* Ga8TeSe7 (space group P3m1), +1.5% [11-20] uniaxial strain: r2SCAN+D3(BJ) calculated smallest direct gap 0.965 eV
* SrGaH5 (space group F-43m): HSE calculated smallest direct gap 3.904 eV
* LiLa2AuO2Se2 (space group P-4m2), biaxial ε_∥ = +2.4%, (001) plane: revPBE0 calculated smallest direct gap 2.828 eV
* stannite Cu2ZnSiTe4 (space group I-42m), at 3 GPa: DFT-LDA calculated smallest direct gap 0.404 eV [observed: Cu2ZnSiTe4 (stannite, I-42m) at ambient pressure: band gap = 1.47 eV (300 K, direct)]
* CaGeP2 (space group I-42d): DFT-LDA calculated smallest direct gap 1.455 eV
* Cd2Zn2S3Te (space group R3m), biaxial ε_∥ = -1%, (0001) plane: r²SCAN (remark: doubtful: the gap is so narrow that the bands may be crossed or inverted) calculated smallest direct gap 0.017 eV
* Li2CdSnSe2Te2 (space group C2), on the lattice of Li2CdGeSe2Te2: DD-RSH-CAM calculated smallest direct gap 2.237 eV
* InAu2AsS4 (space group P1): HISS calculated smallest direct gap 2.308 eV